DFT results

DFT-r2SCAN run on RhTe2 (Pa-3) finished: net moment = 0.00 μB/atom
DFT-r2SCAN run on B4CO4 (I-4) finished: net moment = 0.00 μB/atom
DFT-PBE run on Au2MnSn (Fm-3m) finished: net moment = 1.04 μB/atom
DFT-r2SCAN run on As2S (I2_12_12_1) finished: net moment = 0.00 μB/atom
DFT-r2SCAN run on Ti3N (Imma) finished: net moment = 0.00 μB/atom
DFT-PBE run on AgFe2AsO6 (C2) finished: net moment = 0.00 μB/atom
DFT-r2SCAN run on Rb3NaCoH6 (R-3m) finished: net moment = 0.00 μB/atom
DFT-r2SCAN run on CaRhTeO6 (P312) (remark: the magnetic order is undecided) finished: net moment = 0.11 μB/atom
r²SCAN+U run on SrPbV2O6 (I4mm) finished: net moment = 0.00 μB/atom
DFT-r2SCAN run on K2RuNbO6 (P4/mmm) finished: net moment = 0.00 μB/atom
r²SCAN+rVV10 run on TlAlAs2O6 (P312) finished: net moment = 0.00 μB/atom
r²SCAN+U+rVV10 run on Tl3Fe2Cl9 (P6_3mc) finished: net moment = 0.00 μB/atom
DFT-r2SCAN run on La2O2(CO3) (Ama2) finished: net moment = 0.00 μB/atom
DFT-r2SCAN run on Ba2Ir2CdIn3 (Cm) finished: net moment = 0.00 μB/atom
DFT-HSE06 run on AgLuTe2 (R3m) finished: net moment = 0.00 μB/atom
rev-vdW-DF2 run on BaIBr (P3m1) finished: net moment = 0.00 μB/atom
r²SCAN+rVV10 run on FeVO4 (I41md) finished: net moment = 0.00 μB/atom
r²SCAN+rVV10 run on YCl3 (C2/m) finished: net moment = 0.00 μB/atom
DFT-r2SCAN run on LiNdS2 (P4/nmm) (remark: 4f moments left out) finished: net moment = 0.00 μB/atom
DFT-PBE run on MgFe2P2 (I4/mmm) finished: net moment = 0.00 μB/atom
DFT-r2SCAN run on KPuO2(CO3) (P6_3/mmc) finished: net moment = 0.00 μB/atom
DFT-r2SCAN run on Cs3AlH4I2 (P4/nbm) finished: net moment = 0.00 μB/atom
DFT-r2SCAN run on GdAl4C4 (P-3m1) finished: net moment = 0.70 μB/atom
r²SCAN+rVV10 run on K3SeS2 (P-62m) finished: net moment = 0.00 μB/atom